With LAK ΔSCF on r2SCAN geometries, we obtain for a Hf atom (bonded to 5 O at 1.97 to 2.30 Å and 1 B at 2.58 Å; bonded to the added B; 2.6 Å into the monoclinic HfO2(001) from the electrode's outer plane) at interstitial B (0.6 Å outside the electrode's outer plane) in a stack of monoclinic HfO2(001) slab confined between the (001) faces of two Ti3AlC electrodes (remark: atoms' shifts narrowly missed their lab check; one small model of the interface; the stack's own moments are left out; a final state screened by an electron from the metal, up to 1 eV under the poorly screened one; the oxide's binding energies are probably too high) a difference of the Hf 4f binding energy from that of gaseous HfF4 (the solid's counted from the Fermi level, and the gas's from the vacuum level) of -8.86 eV.